{"formula": "amorphous phase of In-Ga-Zn-O with 2:3:1 cation stoichiometry", "case": "O atom (bonded to 3 Ga at 1.86 to 1.94 Å), quenched structure 4, no defects", "xc": "r²SCAN with semicore states", "remark": "such values missed their lab check; a learned potential made the glass", "¹⁷O quadrupolar coupling constant C_Q [MHz]": 6.30}
{"formula": "amorphous gallium-zinc oxide (1:5 Ga:Zn)", "case": "O atom (bonded to 2 Ga and 2 Zn; to 2 Ga and 1 Zn without the defect; 2.41 Å from the defect) at an O vacancy (charge +2; the missing O was bonded to 1 Ga and 3 Zn; nearest metals Ga at 2.0 Å, Zn at 2.1 Å, Zn at 2.6 Å, Zn at 2.7 Å and Ga at 3.2 Å)", "xc": "r2SCAN", "remark": "such values missed their lab check; a learned potential made the glass", "¹⁷O quadrupolar coupling constant C_Q [MHz]": -4.04, "electric field gradient asymmetry parameter": 0.07}
{"formula": "amorphous phase of In-Ga-Zn-O with 1:1:4 cation stoichiometry", "case": "O atom (bonded to 1 In, 1 Ga and 2 Zn; 3.54 Å from the defect) at an O vacancy holding two H (charge +2; as one H on metal and a hydroxyl; the missing O was bonded to 2 In and 2 Zn; nearest metals In at 1.9 Å, Zn at 2.1 Å, Zn at 2.2 Å, Ga at 3.1 Å and In at 3.2 Å)", "xc": "r2SCAN", "remark": "such values missed their lab check; a learned potential made the glass", "¹⁷O quadrupolar coupling constant C_Q [MHz]": 1.94, "electric field gradient asymmetry parameter": 0.77}
{"formula": "amorphous In-Ga-Zn oxide (In:Ga:Zn = 5:1:6)", "case": "O atom (bonded to 1 Ga and 3 Zn; 2.93 Å from the defect) at an O vacancy (charge +2; the missing O was bonded to 1 In, 1 Ga and 2 Zn; nearest metals Zn at 1.9 Å, Zn at 2.2 Å, Ga at 2.4 Å, In at 2.6 Å and Zn at 3.1 Å)", "xc": "r2SCAN", "remark": "such values missed their lab check; a learned potential made the glass", "¹⁷O quadrupolar coupling constant C_Q [MHz]": -3.15, "electric field gradient asymmetry parameter": 0.81}
{"formula": "amorphous indium-zinc oxide (2:1 In:Zn)", "case": "O atom (bonded to 3 In and 1 Zn; to 2 In and 1 Zn without the defect; 3.61 Å from the defect) at an O vacancy holding two H (charge +2; as one H on metal and a hydroxyl; the missing O was bonded to 2 In and 2 Zn; nearest metals Zn at 2.2 Å, In at 2.2 Å, Zn at 2.3 Å, In at 2.6 Å and In at 2.9 Å)", "xc": "r2SCAN", "remark": "such values missed their lab check; a learned potential made the glass; includes a lasting rearrangement of the glass", "¹⁷O quadrupolar coupling constant C_Q [MHz]": 3.43, "electric field gradient asymmetry parameter": 0.75}
{"formula": "amorphous gallium-zinc oxide (1:1 Ga:Zn)", "case": "O atom (bonded to 1 Ga and 2 Zn; 2.84 Å from the defect) at an O vacancy holding one H (charge -1; as H on metal; the missing O was bonded to 1 Ga and 3 Zn; nearest metals Ga at 1.8 Å, Zn at 2.6 Å, Zn at 2.6 Å, Zn at 2.7 Å and Ga at 2.8 Å)", "xc": "LAK on r²SCAN geometries", "remark": "such values missed their lab check; a learned potential made the glass; metals trap two of the electrons; includes a lasting rearrangement of the glass", "¹⁷O quadrupolar coupling constant C_Q [MHz]": 3.28}
{"formula": "amorphous phase of In-Ga-Zn-O with 2:1:2 cation stoichiometry", "case": "O atom (bonded to 2 In and 1 Ga; 2.15 Å from the defect) at interstitial H (charge +1; as a hydroxyl; nearest metals Ga at 2.4 Å, Zn at 2.4 Å, Ga at 2.9 Å, Zn at 3.0 Å and In at 3.3 Å)", "xc": "LAK on r²SCAN geometries", "remark": "such values missed their lab check; a learned potential made the glass", "¹⁷O quadrupolar coupling constant C_Q [MHz]": 4.46}
{"formula": "amorphous phase of In-Ga-Zn-O with 2:1:3 cation stoichiometry", "case": "O atom (neighbours Zn at 1.94 Å (which has 3 O), Zn at 1.97 Å (3 O), Zn at 2.01 Å (4 O), Zn at 2.06 Å (4 O); 3.24 Å from the defect) at an O vacancy (charge 0; the missing O was bonded to 2 In and 2 Zn; nearest metals In at 1.3 Å, Zn at 2.1 Å, In at 2.4 Å, Zn at 3.1 Å and Zn at 3.1 Å)", "xc": "r2SCAN", "remark": "such values missed their lab check; a learned potential made the glass", "¹⁷O quadrupolar coupling constant C_Q [MHz]": -3.02, "electric field gradient asymmetry parameter": 0.31}